First-principles data

When Mo(C6H6)(CO)2* → Mo(C6H6)(CO)* + CO* on Mo(110) is calculated with harmonic transition-state theory on rev-vdW-DF2 (remark: this method missed its lab check on barriers; the saddle has no imaginary mode on a rigid slab; the barrier may be too low, as DFT didn't follow the whole path), the log10 of the forward rate constant in s⁻¹ at 200 °C is 6.5, the log10 of the forward rate constant in s⁻¹ at 300 °C is 7.6 and the log10 of the forward rate constant in s⁻¹ at 400 °C is 8.4.
When the reaction EtCpH* → (EtCp)* + H* on Ni/Si-terminated NiSi(010) (axes b < a < c) (EtCpH: 1-ethylcyclopentadiene) is calculated with harmonic transition-state theory on r2SCAN+rVV10//rev-vdW-DF2 (remark: the same calculation in rev-vdW-DF2 missed its lab check on barriers), the log10 of the forward rate constant in s⁻¹ at 200 °C is 4.3, the log10 of the forward rate constant in s⁻¹ at 300 °C is 5.9, the log10 of the forward rate constant in s⁻¹ at 400 °C is 7.1, the lg(k_rev/s⁻¹) at 300 °C, site-normalised, unit coverages is 4.8 and the log₁₀ of the surface reaction probability per collision from the gas phase at 300 °C is 0.0.
When SiHI2(ads) → SiHI(ads) + I(ads) on Si-terminated tetragonal MoSi2(112) is calculated with harmonic transition-state theory on r2SCAN+rVV10//rev-vdW-DF2 (remark: the same calculation in rev-vdW-DF2 missed its lab check on barriers), the log10 of the forward rate constant in s⁻¹ at 200 °C is 11.4, the log10 of the forward rate constant in s⁻¹ at 300 °C is 11.5, the log10 of the forward rate constant in s⁻¹ at 400 °C is 11.7 and the lg(k_rev/s⁻¹) at 300 °C, site-normalised, unit coverages is 6.6.
We ran harmonic transition-state theory on rev-vdW-DF2 on the reaction SiCl2N(CH3)2* → N(CH3)2* + SiCl2* on Si-terminated tetragonal WSi2(112) (remark: this method missed its lab check on barriers) and found that its log10 of the forward rate constant in s⁻¹ at 200 °C is 10.1, its log10 of the forward rate constant in s⁻¹ at 300 °C is 10.6, its log10 of the forward rate constant in s⁻¹ at 400 °C is 11.0 and its lg(k_rev/s⁻¹) at 300 °C, site-normalised, unit coverages is 10.0.
When the reaction CHNH* → CH* + NH* on Al-terminated RuAl(100) is calculated with harmonic transition-state theory on rev-vdW-DF2 (remark: this method missed its lab check on barriers), the log10 of the forward rate constant in s⁻¹ at 200 °C is 0.6, the log10 of the forward rate constant in s⁻¹ at 300 °C is 2.8, the log10 of the forward rate constant in s⁻¹ at 400 °C is 4.4 and the lg(k_rev/s⁻¹) at 300 °C, site-normalised, unit coverages is 5.4.
When the reaction Sc(Me-amd)* → Sc(CH3NC(CH3)NCH2)* + H* on Al/Sc-terminated Al3Sc(111) (Me-amd: N,N'-dimethylacetamidinate) is calculated with harmonic transition-state theory on rev-vdW-DF2 (remark: this method missed its lab check on barriers), the log10 of the forward rate constant in s⁻¹ at 200 °C is 3.4, the log10 of the forward rate constant in s⁻¹ at 300 °C is 4.9, the log10 of the forward rate constant in s⁻¹ at 400 °C is 6.0 and the lg(k_rev/s⁻¹) at 300 °C, site-normalised, unit coverages is 5.5.
We ran harmonic transition-state theory on r2SCAN+rVV10//rev-vdW-DF2 on the reaction CH2ICHO* + O* → CH2ICO* + OH* on Ru(0001) (remark: the same calculation in rev-vdW-DF2 missed its lab check on barriers; only an estimate, as no saddle converged; a reactant or product has no intact minimum) and found that its log10 of the forward reaction rate per site in s⁻¹ at unit coverages and 200 °C is 4.0, its log10 of the forward reaction rate per site in s⁻¹ at unit coverages and 300 °C is 5.8 and its log10 of the forward reaction rate per site in s⁻¹ at unit coverages and 400 °C is 7.0.
We ran harmonic transition-state theory on RPBE//rev-vdW-DF2 on the decomposition SiHCl3* → SiHCl2* + Cl* over Ni-terminated δ-Ni2Si(100), indexed with b < a < c (remark: it probably has a faster way to split) and found that its log10 of the forward rate constant in s⁻¹ at 200 °C is 9.1, its log10 of the forward rate constant in s⁻¹ at 300 °C is 9.7, its log10 of the forward rate constant in s⁻¹ at 400 °C is 10.1, its lg(k_rev/s⁻¹) at 300 °C, site-normalised, unit coverages is 6.2 and its log₁₀ of the surface reaction probability per collision from the gas phase at 300 °C is -1.7.